{"compound": "clean Cu(111) compared with amorphous SiO₂ with an OH density of 4.1 nm⁻²", "system": "initial uptake of Hf(NO3)4 after the inhibitor acetylacetone (enol) (100 Pa; a full layer wherever it stays), precursor partial pressure 10 Pa", "method": "transition-state theory on r2SCAN+rVV10 (no better than guessing on published processes)", "remark": "this method missed its lab check on sticking probabilities; first steps on ideal surfaces, not a film's selectivity; one patch of a glass that a learned potential made; the limits are for a further step that takes 1 s or no time; the slab has a lower form; this approach missed its lab check on selectivity; uptake on Cu(111) may be too high", "lower bound on log10(r_uptake on Cu(111) / r_uptake on SiO₂) at 150 °C": 0.0, "upper estimate of log10 of the uptake rate on Cu(111) relative to SiO₂ at 150 °C": 1.8}